First-principles data

crystal & space group & system & theory & remark & largest single-site spin moment (m$_{max}$) [μB] \\
\hline
CrAlF$_6$ (chromium aluminum fluoride) & No. 148 & - & HLE16 & - & 3.112 \\
WMoVSe6 & Cm & sheet, 1 layer & r2SCAN+D3(BJ) & - & 0.959 \\
WCrO4 & Cmmm & Sb substituting for W, 1 in 4 & DFT (r2SCAN) & not the ground state & 2.591 \\
Au1 Cl1 I2 Rb4 & No. 10 & selenium incorporated on the chlorine sublattice, 1 out of 4 & revM11 & doubtful: differences from other cells or methods may come from unequal k-meshes, smearings or other settings & 0.524 \\